With r²SCAN+rVV10, we obtain for P21/c XeF3(010) on P21/c TaON(11-1) a work of separation of 1.38 J/m^2, a d_min (film–substrate) of 1.90 angstrom and an interface dipole Δ of -0.0397 eV.

With r²SCAN+rVV10, we obtain for AlTi4N3(0001)/BaZrO3(100) (remark: this method failed a lab check: work of separation) a work of separation of 1.90 J/m^2.

With r²SCAN+rVV10, we obtain for ZrS2(0001)/OsAl2(101), coincidence cell 3 a work of separation of 0.958 J/m^2, a d_min (film–substrate) of 2.23 angstrom and an interface dipole Δ of 1.17 eV.

With r²SCAN+rVV10, we obtain for Zr3GeO8(101)/SiGe(110) a work of separation of 1.67 J/m^2, a d_min (film–substrate) of 1.65 angstrom and an interface dipole Δ of -0.669 eV.